formula; symmetry; case; theory; remark; result
B GB diffusion in fcc Ir (along the Σ7 (321)[-111] symmetric tilt GB); -; -; DFT-PBEsol; the same calculation in r2SCAN missed its lab check; "energy of the substitutional B above the most stable state of B there 1.08 eV; energy of the interstitial B above the most stable state of B there 0.00 eV"
N_O substitutional defect near the Al2O3/GaN(0001) interface; -; z = 0.8 Å into the a-Al2O3 from interface 1, GaN Ga face (0001) against amorphous Al2O3, coordinated by 2 Al and 1 Ga; DFT-HSE06; "one site in one model; this method missed its lab check; includes rebonding"; mass-weighted displacement ΔQ between the charge states (+1/0) 13.4 amu^½ Å
isolated graphene monolayer; -; one impact of a neutral 25 eV H atom, normal incidence, impact parameters 1.10 Å and 1.11 Å to two topmost C atoms, T = 0 K, at maximum force on the projectile; DFT-r2SCAN; "not checked against measurements; one trajectory, not a mean"; potential energy (relative to the slab at rest and the projectile far away) 3.00 eV
the reaction N2H4* → NH2NH* + H* on Rh(111) precovered with 2.5 Me-amd per nm²; -; 1.57 nm² cell, Me-amd: N,N'-dimethylacetamidinate; r2SCAN+rVV10//rev-vdW-DF2; "the same calculation in rev-vdW-DF2 missed its lab check on clean surfaces' barriers; any barrier to entering the layer is left out; the slab's lower magnetic state isn't used"; energy of the transition state relative to the gas-phase reactant -0.68 eV
GaAl7N8; Cm; Pb on Al's site, an ordered alloy, on the 2a site with 4 N neighbours at a mean 1.90 Å; DFT-HSE06; "a charge may not be stable; this method missed its lab check on levels"; "zero phonon line (hole capture at charge 0) 3.38 eV; relaxation energy (hole capture at charge 0) 0.87 eV; mean phonon energy (hole capture at charge 0) 74 meV; lower bound on the Huang Rhys factor (hole capture at charge 0) 11.8; classical barrier to nonradiative capture (hole capture at charge 0) 1.80 eV; emission peak if radiative (hole capture at charge 0) 2.51 eV"
α-quartz SiO2(0001) with 9.7 geminal silanols per nm²; -; band of the torsion of OH bonded to Si (one mode per cell) at the reacting site after the step O-H* + SiMe3(NMe2) → O-SiMe3* + HNMe2, 1.4 nm² per periodic cell; r2SCAN+rVV10; "such values missed their lab check in r2SCAN+rVV10; the product may have lower forms; less sure, as it couples to atoms that were held"; "harmonic wavenumber 731 cm-1; harmonic wavenumber with D in place of H 520 cm-1"
HfF4 (amorphous); -; ligand transfer F* + Al(C2H5)3 → C2H5* + AlF(C2H5)2, which hands C2H5 to a top Hf atom (originally bonded to 6 F), 1.39 nm² slab cell; ωB97M-V//r2SCAN+rVV10; "not checked against measurements; one site of one small amorphous model"; "adsorption energy before reaction (negative if bound) -1.45 eV; reaction energy (from the separated reactants to the separated products) 0.14 eV; reaction energy (from the separated reactants to the adsorbed products, before desorption) -1.85 eV; desorption energy of the gaseous product 1.99 eV"
cubic indium oxide; -; Br_O center, spin state with total moment 1 μB for defect charge +2 and 0 μB for defect charge +1; DD-r2SCAN; "the host also self-traps holes; from an extrapolated curve; such barriers missed their lab check, and real ones can be far lower"; "classical capture barrier from the configuration-coordinate curves (hole capture at charge +1) 0.02 eV; Marcus capture barrier (hole capture at charge +1) 0.03 eV"
bilayer of GaSe-type GaInTe2 (Te-Ga-In-Te from the bottom) in AbbA AbbA stacking; -; stacking sequence read from the bottom up, capital letters denote anions; HSE06-D3(BJ) on r2SCAN+rVV10 geometries; "not checked against measurements; sensitive to the layer spacing, which this method didn't relax"; energy relative to AbbA BccB stacking 164.55 meV per unit cell
t-tellurium; -; C_Te center; DD-RSH-CAM; "an unsure finite-size correction; a charge may not be stable; spin-orbit coupling matters here, and is left out; this method missed its lab check"; "transition level below conduction band (0/-1) 0.30 eV; transition level below conduction band (-1/-2) 0.18 eV"
non-crystalline Al2O3 on the (-201) plane of beta-phase Ga2O3; -; "Al atom (bonded to 4 O at 1.85 to 1.93 Å; 1.7 Å from the defect's centre; 4.1 Å into the amorphous Al2O3 from the interface) at an O vacancy (charge 0; 4.4 Å into the amorphous Al2O3 from the interface) in a stack"; PBEsol ΔSCF on HSE06 geometries; "atoms' shifts narrowly missed their lab check; one small model of the interface; the glass has partly ordered; the frozen core made Al's shifts 12% off in test molecules"; "core-level Al 2p binding-energy shift (relative to the mean line inside the amorphous Al2O3 without the defect) -0.83 eV; initial-state part of the Al 2p shift (relative to the mean line inside the amorphous Al2O3 without the defect) 0.03 eV; final-state (screening) part of the Al 2p shift (relative to the mean line inside the amorphous Al2O3 without the defect) -0.86 eV"
Ti-N bond breaking by aqueous HF etchant on surface-oxidized Ti nitride (surface cluster model TiF3-NH2); -; 3 additional explicit H₂O, etchant at 1 mol L⁻¹, path starting with binding of the new group at the metal center; r2SCAN-D4/SMD//B3LYP-D4; "this method missed its lab check; includes the metal's uptake of water; the metal may hold too few waters"; "Gibbs energy of the reactant complex relative to the separated reactants (25 °C) -100.8 kJ/mol; Gibbs energy of the first transition state relative to the separated reactants (Ti-F forms and H transfer, 25 °C) -70.7 kJ/mol; Gibbs energy of the intermediate relative to the separated reactants (with the bond whole and a new group other than water on the metal, 25 °C) -137.5 kJ/mol; Gibbs energy of the second transition state relative to the separated reactants (Ti-N breaks, 25 °C) -77.3 kJ/mol; Gibbs energy of the product complex relative to the separated reactants (25 °C) -146.7 kJ/mol"
As dangling bond (back-bonded to two Ga and one In) near the Al2O3/In0.5Ga0.5As(110) interface; -; 1.1 Å into the In0.5Ga0.5As from interface 2, the lower (110) face of In0.5Ga0.5As against Al2O3, total charge 0, reaction: As-H → bare As + H on a nearby anion; HISS; "one path at one site in one model; an end point may not be fully relaxed; the path dips below its start; not checked against measurements"; reaction energy (final less initial state) 0.01 eV
gaseous Cr(CO)5(SMe2)⁺; -; doublet, cation of: pentacarbonyl(dimethyl sulfide)chromium; ωB97X-D3(BJ); -; "Hirshfeld charge on the Cr atom 0.25 e; least positive Hirshfeld charge on one carbonyl ligand 0.02 e; most positive Hirshfeld charge on one carbonyl ligand 0.13 e; Hirshfeld charge on the dimethyl sulfide ligand 0.37 e; Hirshfeld spin population on the Cr atom 0.88; lowest Hirshfeld spin population on one carbonyl ligand -0.03"
free-standing (-111) slab of monoclinic (P21/c) ZrO2 with 6 cation layers; -; (2×1) surface supercell, unpassivated, 2 La_Zr + 1 V_O per 89 Å², dopants in the central layers; one-shot HSE06 on r2SCAN+rVV10 orbitals and geometries; "not checked against measurements; the k-mesh can miss a band edge"; "ionisation energy (face with the higher vacuum level) 7.61 eV; ionisation energy (face with the lower vacuum level) 7.29 eV; electron affinity (face with the higher vacuum level) 2.64 eV; electron affinity (face with the lower vacuum level) 2.32 eV; calculated band gap (counting any surface states) 4.96 eV"
[Rh(H2O)6]³⁺(aq) + C2H3O2⁻(aq) ⇌ [Rh(C2H3O2)(H2O)5]²⁺(aq) + H2O; -; ligand, in any protonation state: acetate; DLPNO-CCSD(T)/CBS//B3LYP-D4 plus ωB97M-V/SMD solvation with no outer waters; "the same calculation in ωB97M-V/SMD missed its lab check; the method's mean absolute error on like measurements is 9.5 log units"; log10 of the binding constant at 25 °C 19.2